Calculated properties

1. the aqueous cleavage of the Si-Ge bond of SiH(GeH3)F-GeH3 (a cluster model of SiGe) by OH⁻, 3 further explicit waters, etchant at 1 mol/L, an alternative to the lowest path found, associative path: PBE0-D3(BJ)/SMD//B3LYP-D4 (remark: this method missed its lab check; rough, as a constrained structure stands in for a saddle; ωB97M-V's barriers for Ge and SiGe are far above those from measured etch rates) activation free energy at 25 °C (largest rise from the reactants or any earlier minimum) 44.8 kJ/mol
2. nucleophilic cleavage by F⁻ of the Si–N bond in the Si(OH)3-N(SiH3)2 cluster model of Si3N4 in aqueous media, 3 additional explicit waters, etchant concentration 1 mol/L, associative mechanism, alternative to the lowest-energy path located: PBE0-D3(BJ)/SMD//B3LYP-D4 (remark: this method missed its lab check; ωB97M-V's Si-N barriers are far below those from measured etch rates) activation free energy at 25 °C (largest rise from the reactants or any earlier minimum) 82.0 kJ/mol
3. cleavage of the SiH-Si backbond by OH⁻ in water at a corner of the H-capped Si10 cage model of Si(111), 3 additional explicit water molecules, 1 M etchant, direct pathway without adduct formation: ωB97M-V/SMD//B3LYP-D4 (remark: this method missed its lab check) activation free energy at 25 °C (largest rise from the reactants or any earlier minimum) 67.3 kJ/mol, log10(k_Eyring/s⁻¹) per bond at 25 °C with 1 mol/L etchant 1.0, dilute-limit log k at 25 °C (k = second-order Eyring rate constant per bond in M⁻¹ s⁻¹) 1.0
4. Ge–Ge bond oxidation in Ge(OH)3-GeH3 (a germanium cluster model) by H2O2 in aqueous solution, extra explicit H2O: 3, etchant: 1 mol/L, reaction type: multistep oxidation: ωB97M-V/C-PCM//B3LYP-D4 (remark: this method missed its lab check; ωB97M-V's barriers for Ge and SiGe are far above those from measured etch rates) activation free energy at 25 °C (largest rise from the reactants or any earlier minimum) 111.4 kJ/mol, log10(k_Eyring/s⁻¹) per bond at 25 °C with 1 mol/L etchant -6.7
5. aqueous cleavage of the In-O bond of In(OH)2(H2O)-OGa(OH)2(H2O) (a cluster model of an oxide of In, Ga, Zn or Sn, such as IGZO or ITO) by F⁻, microsolvated by 3 extra waters, 1 mol/L etchant, metal binds the entering ligand first: PBE0-D3(BJ)/SMD//B3LYP-D4 (remark: this method missed its lab check; the metal has fewer neighbors than in many solids, so may react far more easily than its film; the metal may hold too few waters; ωB97M-V's barriers on metals are below measured ones; forms with a further bridge, which can be much lower, were left out) activation free energy at 25 °C (largest rise from the reactants or any earlier minimum) 29.0 kJ/mol, log10(k_Eyring/s⁻¹) per bond at 25 °C with 1 mol/L etchant 7.7
6. wet-etch step in which H3PO4 in water breaks the Si-O bond of the SiO2 cluster model Si(OSiH3)3-OSiH3, 3 additional explicit waters, etchant concentration 1 mol/L, associative mechanism, alternative to the lowest-energy path located: ωB97M-V/SMD//B3LYP-D4 (remark: this method missed its lab check) activation free energy at 25 °C (largest rise from the reactants or any earlier minimum) 87.5 kJ/mol
7. wet-etch step in which HCl in water breaks the Si-O bond of the SiO2 cluster model Si(OSiH3)(OH)2-OSiH3, 3 extra explicit H2O, [preassociated etchant] = 1 M, associative mechanism: ωB97M-V/C-PCM//B3LYP-D4 (remark: this method missed its lab check) activation free energy at 25 °C (largest rise from the reactants or any earlier minimum) 84.1 kJ/mol, log10 of the pseudo-first-order Eyring rate constant per bond in s⁻¹ at 25 °C and 1 mol/L preassociated etchant -1.9
8. the aqueous cleavage of the Ge-H bond of Ge(GeH3)F2-H (a cluster model of germanium) by F⁻, 3 further explicit waters, etchant at 1 mol/L, associative path: ωB97M-V/SMD//B3LYP-D4 (remark: this method missed its lab check; ωB97M-V's barriers for Ge and SiGe are far above those from measured etch rates) activation free energy at 25 °C (largest rise from the reactants or any earlier minimum) 142.5 kJ/mol, log10(k_Eyring/s⁻¹) per bond at 25 °C with 1 mol/L etchant -12.2, dilute-limit log k at 25 °C (k = second-order Eyring rate constant per bond in M⁻¹ s⁻¹) -12.2
9. aqueous-phase scission of the Si-C linkage by HF in the Si(OH)3-CH3 cluster representing a low-κ SiCOH dielectric, 3 additional explicit waters, etchant concentration 1 mol/L, associative mechanism, alternative to the lowest-energy path located: ωB97M-V/SMD//B3LYP-D4 (remark: this method missed its lab check) activation free energy at 25 °C (largest rise from the reactants or any earlier minimum) 171.2 kJ/mol
10. splitting of the silicon model compound Si(SiH3)(OH)F-SiH3 at the Si-Si bond by the HF2⁻ anion in water, explicit solvation by 3 further H2O, 1 mol dm⁻³ etchant, by an associative mechanism: DLPNO-CCSD(T)/CBS//B3LYP-D4 plus ωB97M-V/SMD solvation (remark: this method missed its lab check) activation free energy at 25 °C (largest rise from the reactants or any earlier minimum) 61.9 kJ/mol, log10(k_Eyring/s⁻¹) per bond at 25 °C with 1 mol/L etchant 1.9
11. the aqueous cleavage of the Si-O bond of Si(CH3)3-OSi(OH)3 (a cluster model of a silylated oxide or low-k film) by NH3, 3 further explicit waters, etchant at 1 mol/L, direct path with no adduct: PBE0-D3(BJ)/SMD//B3LYP-D4 (remark: this method missed its lab check) activation free energy at 25 °C (largest rise from the reactants or any earlier minimum) 107.6 kJ/mol, log10(k_Eyring/s⁻¹) per bond at 25 °C with 1 mol/L etchant -6.1
12. oxidative attack of HO2⁻ on the Si–Si bond of the Si(SiH3)F2–SiH3 cluster model of Si in water, extra explicit H2O: 3, etchant: 1 mol/L, reaction type: multistep oxidation: LC-ωPBE-D3(BJ)/SMD//B3LYP-D4 (remark: this method missed its lab check) activation free energy at 25 °C (largest rise from the reactants or any earlier minimum) 44.4 kJ/mol, log10(k_Eyring/s⁻¹) per bond at 25 °C with 1 mol/L etchant 5.0
13. reaction in water in which HO2⁻ oxidizes the Ge-H bond of Ge(SiH3)F2-H (a molecular model of SiGe), 3 additional explicit waters, etchant concentration 1 mol L⁻¹, via a stepwise oxidation mechanism, not the lowest route located: PBE0-D3(BJ)/SMD//B3LYP-D4 (remark: this method missed its lab check; ωB97M-V's barriers for Ge and SiGe are far above those from measured etch rates) activation free energy at 25 °C (largest rise from the reactants or any earlier minimum) 107.6 kJ/mol
14. the aqueous cleavage of the Si-N bond of Si(NH2)2F-NHSiH3 (a cluster model of silicon nitride) by acid hydrolysis with H3O⁺, 3 further explicit waters, etchant at 1 mol/L, associative path: DLPNO-CCSD(T)/CBS//B3LYP-D4 plus ωB97M-V/SMD solvation (remark: this method missed its lab check; probably overstates the barrier, as another protonated group would leave first; ωB97M-V's Si-N barriers are far below those from measured etch rates) activation free energy at 25 °C (largest rise from the reactants or any earlier minimum) 43.7 kJ/mol, log10(k_Eyring/s⁻¹) per bond at 25 °C with 1 mol/L etchant 5.1
15. the aqueous oxidation of the Si-C bond of Si(OSiH3)3-CH3 (a cluster model of a low-k organosilicate) by H2O2 with F⁻, 3 further explicit waters, etchant at 1 mol/L, its parts already together, multistep oxidation: ωB97M-V/SMD//B3LYP-D4 (remark: this method missed its lab check) activation free energy at 25 °C (largest rise from the reactants or any earlier minimum) 157.9 kJ/mol, log10 of the pseudo-first-order Eyring rate constant per bond in s⁻¹ at 25 °C and 1 mol/L preassociated etchant -14.9
16. the aqueous cleavage of the Ge-H bond of GeH(GeH3)F-H (a cluster model of germanium) by HF2⁻, 3 further explicit waters, etchant at 1 mol/L, direct path with no adduct: ωB97M-V/C-PCM//B3LYP-D4 (remark: this method missed its lab check; ωB97M-V's barriers for Ge and SiGe are far above those from measured etch rates) activation free energy at 25 °C (largest rise from the reactants or any earlier minimum) 130.7 kJ/mol, log10(k_Eyring/s⁻¹) per bond at 25 °C with 1 mol/L etchant -10.1
17. low-k OSG hydrolysis in water with NH3 assisting (cluster Si(OH)3-CH3, Si-C bond broken), explicit solvation by 3 further H2O, 1 mol dm⁻³ etchant, by an associative mechanism: PBE0-D3(BJ)/SMD//B3LYP-D4 (remark: this method missed its lab check) activation free energy at 25 °C (largest rise from the reactants or any earlier minimum) 158.2 kJ/mol, log10(k_Eyring/s⁻¹) per bond at 25 °C with 1 mol/L etchant -14.9
18. the aqueous cleavage of the Si-Cl bond of Si(SiH3)3-Cl (a cluster model of silicon after a halogen's etch) by H3PO4, 3 further explicit waters, etchant at 1 mol/L, associative path: PBE0-D3(BJ)/SMD//B3LYP-D4 (remark: this method missed its lab check; rough, as its top isn't a saddle) activation free energy at 25 °C (largest rise from the reactants or any earlier minimum) 73.1 kJ/mol, log10(k_Eyring/s⁻¹) per bond at 25 °C with 1 mol/L etchant 0.0
19. Si–H bond scission by HCl(aq) in the SiH(SiH3)2–H cluster model of Si, 3 additional explicit water molecules, 1 M preassociated etchant, direct pathway without adduct formation: DLPNO-CCSD(T)/CBS//B3LYP-D4 plus ωB97M-V/SMD solvation (remark: this method missed its lab check) activation free energy at 25 °C (largest rise from the reactants or any earlier minimum) 112.2 kJ/mol, log10 of the pseudo-first-order Eyring rate constant per bond in s⁻¹ at 25 °C and 1 mol/L preassociated etchant -6.9
20. aqueous Si(OH)3-CH2SiH3 + HF2⁻ reaction (Si-C bond broken, SiC or SiCO cluster model), 3 further explicit waters, etchant at 1 mol/L, an alternative to the lowest path found, dissociative path: PBE0-D3(BJ)/SMD//B3LYP-D4 (remark: this method missed its lab check) activation free energy at 25 °C (largest rise from the reactants or any earlier minimum) 167.2 kJ/mol
21. aqueous cleavage of the Si-O bond of Si(OH)2-O in the ring Si(OH)2O(Si(OH)2O)3 (a cluster model of SiO2) by water, 3 additional explicit water molecules, pure water, associative pathway, not the lowest one found: r²SCAN-D4/SMD//B3LYP-D4 (remark: this method missed its lab check) activation free energy at 25 °C (largest rise from the reactants or any earlier minimum) 79.6 kJ/mol
22. aqueous reaction SiF3-NHSiH3 + HF2⁻ (Si–N scission, SiN_x cluster model), no further explicit waters, etchant at 1 mol/L, associative path: DLPNO-CCSD(T)/CBS//B3LYP-D4 plus ωB97M-V/SMD solvation (remark: this method missed its lab check; with so few waters the separated reactants lie too high, so the etchant seems too reactive; ωB97M-V's Si-N barriers are far below those from measured etch rates) activation free energy at 25 °C (largest rise from the reactants or any earlier minimum) 45.7 kJ/mol, log10(k_Eyring/s⁻¹) per bond at 25 °C with 1 mol/L etchant 4.8
23. the aqueous cleavage of the Ge-O bond of Ge(OH)2F-OGe(OH)3 (a cluster model of GeO2) by acid hydrolysis with H3O⁺, 3 further explicit waters, etchant at 1 mol/L, associative path: ωB97M-V/C-PCM//B3LYP-D4 (remark: this method missed its lab check; probably too high, as the hydronium must stay beside the bond) activation free energy at 25 °C (largest rise from the reactants or any earlier minimum) 61.0 kJ/mol, log10(k_Eyring/s⁻¹) per bond at 25 °C with 1 mol/L etchant 2.1
24. Sn-O bond breaking by acid hydrolysis (H3O⁺, aqueous) in the Sn(OH)3-OSn(OH)3 cluster model of SnO2, 4 extra explicit H2O, [etchant] = 1 M, hydrolysis pathway: PBE0-D3(BJ)/SMD//B3LYP-D4 (remark: this method missed its lab check; the metal has fewer neighbors than in many solids, so may react far more easily than its film; the metal may hold too few waters; ωB97M-V's barriers on metals are below measured ones; forms with a further bridge, which can be much lower, were left out) activation free energy at 25 °C (largest rise from the reactants or any earlier minimum) 40.7 kJ/mol, log10(k_Eyring/s⁻¹) per bond at 25 °C with 1 mol/L etchant 5.7